Calculated properties

According to r²SCAN, a (110)-oriented film of MgTi2Mo (roughly 9 angstroms thick, using the ordered phase's crystallographic axes, outermost magnesium atoms replaced by cadmium) has a density of states within about 0.2 eV of the Fermi level of 1.158 states/eV per atom.
At the HSE level, Ta4Al5 in I4/mmm shows a density of states within about 0.2 eV of the Fermi level of 0.284 states/eV per atom.
At the vdW-DF2 level, MgW4Ir5 in P4/mmm shows a density of states within about 0.2 eV of the Fermi level of 0.478 states/eV per atom.
At the TASK level, BaSrMgPd(11-20) in #160 (thickness t = 6.9 Å) shows a density of states within about 0.2 eV of the Fermi level of 0.631 states/eV per atom.
According to GGA-PBEsol, zirconium dodecaboride(001) in #225 (thickness t = 3.7 Å) has a density of states within about 0.2 eV of the Fermi level of 0.496 states/eV per atom.
At the r²SCAN level, Sc5PSe4 in #87 shows a density of states within about 0.2 eV of the Fermi level of 0.464 states/eV per atom.
At the MS1 level, a (11-20)-oriented film of PtAg3 (~8 Å thick ({110} of the parent cubic lattice), outermost Ag replaced by Au) (remark: doubtful) shows a density of states within about 0.2 eV of the Fermi level of 0.408 states/eV per atom.
According to GGA-PBEsol, ScTiIr(10-10) in #189 (thickness t = 15.0 Å) has a density of states within about 0.2 eV of the Fermi level of 1.225 states/eV per atom.
According to HISS, the (11-20) surface of BaPdAs in P-6m2 (6.5 Å film) has a density of states within about 0.2 eV of the Fermi level of 0.327 states/eV per atom.
According to r²SCAN, Sc4Pd2Al(0001) in #166 (thickness t = 14.7 Å) has a density of states within about 0.2 eV of the Fermi level of 0.610 states/eV per atom.
According to GGA-PBEsol, MgHoSn in #139 (remark: doubtful) has a density of states within about 0.2 eV of the Fermi level of 2.336 states/eV per atom.
According to r²SCAN, LaCoBC(100) in #129 (thickness t = 9.3 Å) has a density of states within about 0.2 eV of the Fermi level of 0.354 states/eV per atom, a spin polarisation near the Fermi level of -47.88 % and a largest spin moment on one atom of 1.451 μB.
At the DFT-LDA level, IrIn2(110) in #225 (thickness t = 4.5 Å) shows a density of states within about 0.2 eV of the Fermi level of 0.603 states/eV per atom.
According to HSE, a (100) film of La2ScGe2 (about 8 Å thick (on the ordered crystal's own axes), with Lu for the outermost La) has a density of states within about 0.2 eV of the Fermi level of 0.609 states/eV per atom.
According to BEEF-vdW, PtSbSe in Pmn21 has a density of states within about 0.2 eV of the Fermi level of 0.501 states/eV per atom.
At the GGA-PBEsol level, the (101) surface of Ti4Nb3 in I4/mmm (9.7 Å film) shows a density of states within about 0.2 eV of the Fermi level of 1.574 states/eV per atom.
According to DFT-LDA, the (100) surface of HfVGa in P4/nmm (9.2 Å film) has a density of states within about 0.2 eV of the Fermi level of 1.111 states/eV per atom.
At the r²SCAN level, a (100) film of SrAu2Al2 (about 9 Å thick (on the ordered crystal's own axes), with Ge for the outermost Al) (remark: doubtful) shows a density of states within about 0.2 eV of the Fermi level of 0.502 states/eV per atom.
At the r²SCAN level, AuCuIn(001) in #139 (thickness t = 13.6 Å) shows a density of states within about 0.2 eV of the Fermi level of 0.322 states/eV per atom.
According to MS-B86bl, a two-dimensional crystal of GeBiTe3 in #11 (1-layer) (remark: doubtful) has a density of states within about 0.2 eV of the Fermi level of 0.481 states/eV per atom.
According to HISS, Cu3AsTe4(010) in #31 (thickness t = 14.3 Å) has a density of states within about 0.2 eV of the Fermi level of 0.380 states/eV per atom.
According to HSE, Ag5Al6(001) in #12 (thickness t = 13.3 Å) (remark: doubtful) has a density of states within about 0.2 eV of the Fermi level of 0.339 states/eV per atom.
According to DFT-LDA, RhCo4(101) in #139 (thickness t = 10.1 Å) has a density of states within about 0.2 eV of the Fermi level of 1.510 states/eV per atom, a spin polarisation near the Fermi level of -38.33 % and a largest spin moment on one atom of 1.840 μB.
At the vdW-DF2 level, Mg2PdSn2(001) in #141 (thickness t = 14.7 Å) shows a density of states within about 0.2 eV of the Fermi level of 0.444 states/eV per atom.